First-principles data

| Compound | Space group | Method | Remark | Result |
|---|---|---|---|---|
| TaMo2Pt | P42/mmc, tetragonal | MACE-MPA-0 (machine-learned potential) | without LO-TO splitting | maximum zone-center phonon frequency (no LO-TO splitting) 151 1/cm |
| TiTaAgC | R3m, rhombohedral | r²SCAN | - | mass density 9.968 g/cm³; average nearest-neighbor distance 2.329 Å; a-axis length 3.073 Å; unit-cell parameter c 21.31 Å; Ag-site bond length averaged over the 13 nearest neighbours 3.055 Å |